Simulation summary

Crystal & Space group & System & Theory & Remark & E_vac − E_CBM [eV] \\
\hline
Cs3W2Cl9 & P63/mmc & (10-11) surface, ending in Cl over Cs, from the bulk band edges & r2SCAN+U+rVV10 & - & 1.71 \\
SrTaF7(10-1) & P2_1/m, #11 & terminated by F over 2 F, F, Ta, Sr and 2 F, from the bulk band edges & r2SCAN & - & 3.57 \\
CaSnO3 & R-3 & (01-12) surface, ending in O over O and Ca, from the bulk band edges & r2SCAN & - & 2.39 \\
ErAsTe(102) & Pnma, #62 & terminated by As over Te, Te, As and Er, from the bulk band edges & r2SCAN & 4f levels left out & 4.74 \\
Ba3SrNb2O9(0001) & P-3m1, #164 & terminated by a half layer of Sr over BaO3, from the bulk band edges & HSE06 & - & -1.03 \\
BiAsO4 & P21/c & (011) surface, ending in O over O and BiAs, from the bulk band edges & r2SCAN & - & 3.98 \\
Rb2ZrF6 (rubidium hexafluorozirconate) & P-3m1, #164 & (0001) facet, terminated by Rb over 3 F, from the bulk band edges & r2SCAN & - & 0.91 \\
LaCu7O12(110) & Im-3, #204 & terminated by 2 O over O, from the bulk band edges & r2SCAN & - & 6.06 \\